{"compound": "Co2Pt3 intermetallic", "space_group": "No. 139", "system": "(110) surface plane, 5.7-Å-thick slab", "method": "GGA-PBEsol", "electronic density of states near the Fermi level (within about 0.2 eV) [states/eV per atom]": 1.504, "spin polarisation in the vicinity of the Fermi level [%]": -47.92, "maximum spin magnetic moment on a single atom [μB]": 2.080}
{"compound": "zirconium manganese germanide ZrMnGe", "space_group": "No. 62", "system": "(010) surface plane, 3.7-Å-thick slab", "method": "GGA-PBEsol", "electronic density of states near the Fermi level (within about 0.2 eV) [states/eV per atom]": 0.988, "spin polarisation in the vicinity of the Fermi level [%]": -39.09, "maximum spin magnetic moment on a single atom [μB]": 3.069}